1. CsRbSnI6 in No. 216: DFT-LDA formation energy -1.27 eV per atom
2. HfWN in P31m, C substituting for N (site 1 of 2), 11.1% C: DFT-LDA lattice constant a 5.248 Å, lattice constant c 4.932 Å, mean distance from the doped site to its 6 nearest neighbours 2.156 Å, change in volume per atom 0.328 %
3. gallium(III) arsenide in No. 156, Pb_Ga defect, 1 of 18 replaced: GGA-PBE lattice constant a 4.114 Å, lattice constant c 6.724 Å, mean distance from the doped site to its 4 nearest neighbours 2.745 Å, change in volume per atom 2.820 %
4. Bi2Sb2Te3Se3, 2D slab: GGA-PBE energy of mixing from BiSbTe3 and BiSbSe3 as such sheets 14.61 meV/atom
5. TiPt8(001) slab in No. 139, d_slab = 7.9 Å: rev-vdW-DF2 (remark: doubtful: it includes the strain energy of another functional's geometry) surface energy 2.54 J/m²
6. copper aluminum telluride in No. 160, neutral Li_i defect, vs. pure elements, 28 atoms/cell: GGA-PBEsol formation energy -0.51 eV
7. TaNbN2 in No. 44: vdW-DF-C09 calculated band gap 0.00 eV
8. Ga4C3 in No. 166, neutral C_i defect, 28-atom supercell, C-rich conditions: PBE+D3(BJ) (remark: doubtful: it includes the strain energy of another functional's geometry) formation energy 4.25 eV